Calculated properties

When a neutral Bi antisite on the Pd site (Bi$_{Pd}$) (11-fold site) in As1 Bi1 Pd5 [P4/mmm] (28-atom supercell, elemental reference states) is calculated with DFT (LDA), the E$_{form}$ is 2.13 eV.